Computed values

cuprostibite (dicopper antimonide), -1.5% biaxial strain in the (001) plane by WC → density of states within about 0.2 eV of the Fermi level 0.322 states/eV per atom
MoReSSe$_3$ (P3m1, trigonal) by LDA (VWN) → density of states within about 0.2 eV of the Fermi level 0.614 states/eV per atom
Zn$_2$NiPd (P4/mmm, tetragonal), -0.8% uniaxial strain along [110] by DFT-PBE → density of states within about 0.2 eV of the Fermi level 0.465 states/eV per atom, mean Fermi velocity 5.436 10⁵ m/s, energy relative to the unstrained cell 0.402 meV/atom, uniaxial stress, positive in tension -0.597 GPa
GdCrGe3 (P63/mmc) by DFT-PBEsol → density of states within about 0.2 eV of the Fermi level 0.425 states/eV per atom, spin polarisation near the Fermi level -63.02 %, largest spin moment on one atom 6.663 μB